Simulation summary

Compound	Space group	Case	Method	Result	measured
BaCo$_6$As$_2$ (barium cobalt arsenide)	P4/mmm	-	DFT-PBEsol	lattice parameter a 3.689 Å; cell length c 9.807 Å; density ρ 7.973 g/cm^3; average distance from each atom to its closest neighbor 2.438 Å; smallest first-neighbour distance of arsenic 2.310 Å; maximum first-shell bond length around arsenic 2.310 Å	-
ordered Cd$_2$Sn$_{0.5}$Si$_{0.5}$O$_4$	P2/m	-	hybrid DFT (HSE06)	lattice parameter a 5.534 Å; unit-cell parameter b 3.073 Å; cell length c 9.780 Å; density ρ 7.239 g/cm^3; average distance from each atom to its closest neighbor 2.032 Å; β (conventional cell) 92.23 °	-
VGe$_2$ (vanadium germanide)	P6$_2$22	-2% isotropic strain within the (0001) plane	DFT (r2SCAN)	lattice parameter a 4.681 Å; cell length c 6.613 Å; density ρ 7.788 g/cm^3; average distance from each atom to its closest neighbor 2.583 Å; smallest first-neighbour distance of germanium 2.581 Å; maximum first-shell bond length around germanium 2.711 Å	VGe2 (C40 (CrSi2 type), P6222): a = 4.806, c = 6.634 Å (metastable, synthesized at high pressure, X-ray powder diffraction)
V$_5$Cr$_4$ intermetallic	I4/mmm	-	DFT (r2SCAN)	lattice parameter a 8.742 Å; cell length c 2.892 Å; density ρ 6.954 g/cm^3; average distance from each atom to its closest neighbor 2.480 Å	-
YIrGe$_2$ (yttrium iridium germanide)	Cmcm	at 3 GPa	DFT (r2SCAN)	lattice parameter a 4.112 Å; unit-cell parameter b 16.85 Å; cell length c 4.364 Å; density ρ 9.366 g/cm^3; average distance from each atom to its closest neighbor 2.571 Å; smallest first-neighbour distance of yttrium 3.103 Å	-
ordered In$_{1.25}$Ga$_{0.75}$NAs	R3m	-	DFT (r2SCAN)	lattice parameter a 3.792 Å; cell length c 75.79 Å; density ρ 6.011 g/cm^3; average distance from each atom to its closest neighbor 2.248 Å	-
AgF$_2$ (silver fluoride)	Immm	+4.5% isotropic strain within the (010) plane	r2SCAN+D3(BJ)	lattice parameter a 3.566 Å; cell length c 5.683 Å; density ρ 5.771 g/cm^3; average distance from each atom to its closest neighbor 2.165 Å; smallest first-neighbour distance of silver 2.165 Å; maximum first-shell bond length around silver 2.165 Å	unstrained AgF2 (Pbca): density 5.942 g/cm³ (293 K)
ZrTiSe2Te2	P-3m1	-	r2SCAN+rVV10	lattice parameter a 3.760 Å; cell length c 12.80 Å; density ρ 5.849 g/cm^3; average distance from each atom to its closest neighbor 2.738 Å	-
Nb$_2$Mn intermetallic	I4/mmm	-	DFT (r2SCAN)	lattice parameter a 3.109 Å; cell length c 9.676 Å; density ρ 8.552 g/cm^3; average distance from each atom to its closest neighbor 2.664 Å	-
CaYAg$_2$Ga$_4$ intermetallic	Amm2	-3% strain applied along the [100] axis	DFT (r2SCAN)	lattice parameter a 6.433 Å; unit-cell parameter b 4.600 Å; cell length c 10.44 Å; density ρ 6.707 g/cm^3; average distance from each atom to its closest neighbor 2.703 Å; smallest first-neighbour distance of yttrium 3.017 Å	-
Y$_2$CoPdC (yttrium cobalt palladium carbide)	P4/mmm	+2% isotropic strain within the (001) plane	DFT (r2SCAN)	lattice parameter a 5.067 Å; cell length c 3.554 Å; density ρ 6.464 g/cm^3; average distance from each atom to its closest neighbor 2.343 Å; smallest first-neighbour distance of cobalt 1.777 Å; maximum first-shell bond length around cobalt 1.777 Å	-
In$_3$Ag$_2$Co$_2$Sb$_3$ (indium silver cobalt antimonide)	P3m1	-	DFT (r2SCAN)	lattice parameter a 4.200 Å; cell length c 13.93 Å; density ρ 8.141 g/cm^3; average distance from each atom to its closest neighbor 2.670 Å; smallest first-neighbour distance of indium 2.643 Å; maximum first-shell bond length around indium 3.125 Å	-